Calculated properties

B at the Σ5 (001) twist grain boundary in fcc Ir, 1.35 solute atoms per nm²
functional: RPBE
remark: the same calculation in r2SCAN missed its lab check
E_seg at the most stable site (reference: most stable site in bulk Ir, negative = bound): -1.25 eV